## scandium indium gold oxide (ScIn₂AuO₆) (space group #2)
DFT-r2SCAN results
mean electron mass: 1.06 electron masses